compound, symmetry, theory, compression modulus [GPa]
KHPO3F, P21, DFT (r2SCAN), 22
Ni2PtF8, C2/m, r2SCAN+U, 85
C20H20S2, P-1, r2SCAN+rVV10, 12
In2Se, C2/m, r2SCAN+rVV10, 35